formula, functional, remark, reaction energy (electronic) [eV], "reaction free energy ΔG(T = 200 °C, pi = 1 bar for each gas) [eV]", "reaction free energy ΔG(T = 300 °C, pi = 1 bar for each gas) [eV]", "reaction free energy ΔG(T = 400 °C, pi = 1 bar for each gas) [eV]"
reaction 3 Mo(N(CH3)2)4(g) + SiH3N(CH3)2(g) → Mo3Si(s) + 8 HN(CH3)2(g) + 5 CH3NCH2(g), RPBE//rev-vdW-DF2, "this method missed its lab check, putting depositions too far uphill", -2.04, -8.80, -10.17, -11.53